Simulation summary

At the r²SCAN level, TlPr7V4O16(AsO4)4 (I-42m) shows a V/N of 15 Å^3/atom.
At the r2SCAN+rVV10 level, NaGaO2 (Pnma) shows a magnetization M of 0.0 μB/atom.